Calculated properties

[r2SCAN] Pd6InSn (P4/mmm): reflectance (450 nm) = 63 %, reflectance (550 nm) = 66 %, reflectance (633 nm) = 69 %, reflectance (650 nm) = 69 %
[r2SCAN] PdPt2Zn8 (Immm): reflectance (450 nm) = 50 %, reflectance (550 nm) = 68 %, reflectance (633 nm) = 75 %, reflectance (650 nm) = 75 %
[r2SCAN] CaMgPdGa2 (Imm2): reflectance (450 nm) = 55 %, reflectance (550 nm) = 60 %, reflectance (633 nm) = 64 %, reflectance (650 nm) = 65 %
[r2SCAN] Ta4Nb3W (Pmna): reflectance (450 nm) = 50 %, reflectance (550 nm) = 48 %, reflectance (633 nm) = 49 %, reflectance (650 nm) = 50 %
[r2SCAN] V12MoGe3 (Pmmm): reflectance (450 nm) = 59 %, reflectance (550 nm) = 60 %, reflectance (633 nm) = 61 %, reflectance (650 nm) = 62 %
[r2SCAN+rVV10] La3RuTe2 (I4/mmm): reflectance (450 nm) = 38 %, reflectance (550 nm) = 32 %, reflectance (633 nm) = 29 %, reflectance (650 nm) = 28 %
[r2SCAN] Mg2Rh2Zn (P4/mbm): reflectance (450 nm) = 48 %, reflectance (550 nm) = 55 %, reflectance (633 nm) = 58 %, reflectance (650 nm) = 59 %
[r2SCAN] Zr2N (P42/mnm): reflectance (450 nm) = 41 %, reflectance (550 nm) = 43 %, reflectance (633 nm) = 44 %, reflectance (650 nm) = 45 %
[r2SCAN] Y3Ni2Zn4 (C2/m): reflectance (450 nm) = 59 %, reflectance (550 nm) = 60 %, reflectance (633 nm) = 64 %, reflectance (650 nm) = 65 %
[r2SCAN] GeNb3S6 (P63/mcm): reflectance (450 nm) = 38 %, reflectance (550 nm) = 40 %, reflectance (633 nm) = 40 %, reflectance (650 nm) = 39 %
[r2SCAN] LaAsS (I4/mmm): reflectance (450 nm) = 29 %, reflectance (550 nm) = 27 %, reflectance (633 nm) = 55 %, reflectance (650 nm) = 57 %
[r2SCAN] BaZnGa2Ge (Imm2): reflectance (450 nm) = 60 %, reflectance (550 nm) = 56 %, reflectance (633 nm) = 53 %, reflectance (650 nm) = 54 %
[r2SCAN] HfVCAs (P-3m1): reflectance (450 nm) = 43 %, reflectance (550 nm) = 49 %, reflectance (633 nm) = 53 %, reflectance (650 nm) = 54 %
[r2SCAN] UOs2 (P63/mmc): reflectance (450 nm) = 62 %, reflectance (550 nm) = 62 %, reflectance (633 nm) = 63 %, reflectance (650 nm) = 63 %
[r2SCAN] quasi-skutterudite Sr3Rh4Sn13 (Pm-3n): reflectance (450 nm) = 54 %, reflectance (550 nm) = 58 %, reflectance (633 nm) = 57 %, reflectance (650 nm) = 56 %
[r2SCAN] Li2Ca2Ta3O10 (I4/mmm): reflectance (450 nm) = 8 %, reflectance (550 nm) = 7 %, reflectance (633 nm) = 4 %, reflectance (650 nm) = 4 %
[r2SCAN+rVV10] Sr2AgBi (P4/mmm): reflectance (450 nm) = 43 %, reflectance (550 nm) = 43 %, reflectance (633 nm) = 44 %, reflectance (650 nm) = 45 %
[r2SCAN] VAl (Cmmm): reflectance (450 nm) = 53 %, reflectance (550 nm) = 54 %, reflectance (633 nm) = 54 %, reflectance (650 nm) = 55 %
[r2SCAN] Sc2Pt4GaAl (P-3m1): reflectance (450 nm) = 45 %, reflectance (550 nm) = 44 %, reflectance (633 nm) = 49 %, reflectance (650 nm) = 50 %
[r2SCAN] Cu3Si (Fm-3m): reflectance (450 nm) = 55 %, reflectance (550 nm) = 48 %, reflectance (633 nm) = 39 %, reflectance (650 nm) = 35 %
[r2SCAN] Ca4AuZn3 (Pmm2): reflectance (450 nm) = 59 %, reflectance (550 nm) = 67 %, reflectance (633 nm) = 76 %, reflectance (650 nm) = 76 %
[r2SCAN] La3Ir8In (R3m): reflectance (450 nm) = 58 %, reflectance (550 nm) = 61 %, reflectance (633 nm) = 68 %, reflectance (650 nm) = 68 %
[r2SCAN] LaRu2Ga2 (I4/mmm): reflectance (450 nm) = 49 %, reflectance (550 nm) = 51 %, reflectance (633 nm) = 50 %, reflectance (650 nm) = 50 %
[r2SCAN] ScNiSn (Pnma): reflectance (450 nm) = 44 %, reflectance (550 nm) = 46 %, reflectance (633 nm) = 47 %, reflectance (650 nm) = 47 %